{"compound": "gallium dichloride (GaCl2)", "space_group": "Pnna", "system": "(001)-oriented surface, t_film = 4.7 Å", "method": "HSE06@PBE", "ionization potential (IP) [eV]": 7.58}
{"compound": "lead(II) oxide (PbO)", "system": "Al incorporated on the Pb sublattice (Al_{Pb}) in a sheet, 25% Al-doped", "method": "HSE06@PBE", "remark": "doubtful", "ionization potential (IP) [eV]": 3.06}
{"compound": "BiSnSbTe4", "space_group": "R-3m", "system": "two-dimensional crystal, layer count 2", "method": "HSE06", "ionization potential (IP) [eV]": 5.05}
{"compound": "SnZrS4", "system": "(110)-oriented film, roughly 8 Å in thickness, a {100} face of the cubic parent, outermost sulfur substituted with tellurium", "method": "PBEsol", "ionization potential (IP) [eV]": 5.63}
{"compound": "tetragonal hafnium oxide", "system": "(100)-oriented surface, t_film = 10.8 Å", "method": "HSE06@PBE", "ionization potential (IP) [eV]": 6.99}
{"compound": "In5P2As3", "space_group": "R3m", "system": "(11-20) surface, 8.6 Å film", "method": "PBE", "ionization potential (IP) [eV]": 5.02}
{"compound": "potassium fluoride (KF)", "system": "(001)-oriented film, approximately 14 Å thick", "method": "LDA", "ionization potential (IP) [eV]": 6.37}
{"compound": "monoclinic sodium hydroxide", "space_group": "P21/m", "system": "(010)-oriented surface, t_film = 10.1 Å", "method": "AM05", "ionization potential (IP) [eV]": 3.88}
{"compound": "sodium yttrium sulfide (NaYS2)", "space_group": "R-3m", "system": "(11-20)-oriented surface, t_film = 7.9 Å", "method": "HSE06@PBE", "ionization potential (IP) [eV]": 5.67}
{"compound": "strontium bromide (SrBr2)", "space_group": "Pnma", "system": "(100)-oriented surface, t_film = 11.5 Å", "method": "PBEsol", "ionization potential (IP) [eV]": 7.09}
{"compound": "orthorhombic zinc silicon nitride", "space_group": "Pna21", "system": "(100)-oriented surface, t_film = 7.9 Å", "method": "HSE06@PBE", "ionization potential (IP) [eV]": 6.52}
{"compound": "BeZnO2", "space_group": "P3m1", "system": "(11-20) surface, 8.9 Å film", "method": "HSE06@PBE", "ionization potential (IP) [eV]": 7.43}
{"compound": "HfSTe", "system": "two-dimensional crystal", "method": "HSE06", "remark": "doubtful: the result may owe much to the strain of another method's geometry", "ionization potential (IP) [eV]": 4.74}
{"compound": "SnGe3", "space_group": "P3m1", "system": "(11-20)-oriented surface, 8.3 Å film with H-terminated surfaces", "method": "PBEsol", "ionization potential (IP) [eV]": 4.62}
{"compound": "GaNbO4", "space_group": "C2/m", "system": "(110) surface, 10.8 Å film", "method": "PBEsol", "ionization potential (IP) [eV]": 7.21}
{"compound": "M'-type yttrium tantalate", "system": "(010)-oriented surface, t_film = 5.4 Å", "method": "HSE06@PBE", "ionization potential (IP) [eV]": 8.90}
{"compound": "Ca2SbCl", "space_group": "P3m1", "system": "(11-20)-oriented surface, t_film = 11.4 Å", "method": "PBEsol", "ionization potential (IP) [eV]": 3.99}
{"compound": "Sn2SSe3", "space_group": "Pc", "system": "two-dimensional crystal, number of layers: 1", "method": "LDA", "remark": "doubtful", "ionization potential (IP) [eV]": 6.28}
{"compound": "lithium hafnate (Li2HfO3)", "space_group": "C2/m", "system": "(100)-oriented surface, t_film = 18.7 Å", "method": "PBEsol", "ionization potential (IP) [eV]": 6.02}
{"compound": "Sc2TiSiO7", "space_group": "Cm", "system": "(010) surface, 4.3 Å film", "method": "PBE", "ionization potential (IP) [eV]": 5.26}
{"compound": "zirconia (ZrO2)", "system": "(100)-oriented film, ca. 10 Å thick, outermost oxygen exchanged for selenium", "method": "PBEsol", "ionization potential (IP) [eV]": 5.69}
{"compound": "Sn2SiGe3", "space_group": "P3m1", "system": "(11-20) surface, 6.3 Å film, hydrogen-capped", "method": "r2SCAN", "ionization potential (IP) [eV]": 4.80}
{"compound": "CSi3", "space_group": "R3m", "system": "(11-20)-oriented surface, t_film = 3.4 Å", "method": "PBE", "ionization potential (IP) [eV]": 5.02}
{"compound": "WSSe", "space_group": "P-3m1", "system": "sheet, 2 layers", "method": "WC", "ionization potential (IP) [eV]": 5.64}